Calculated properties

Within HISS, F occupying the oxygen site in a-InGaZnO4 (original local environment of the O site: 1 Ga at 1.90 Å, 1 Zn at 2.13 Å, 2 In at 2.18 and 2.25 Å) (remark: a learned potential made the glass; not checked against measurements; one site in one model) is found to have a (+1/-1) level's depth below the conduction band minimum of -0.32 eV.